First-principles data

r²SCAN run on Hf2GaN in P63/mmc finished: modulus of rigidity = 112 GPa, Young's modulus (Y) = 276 GPa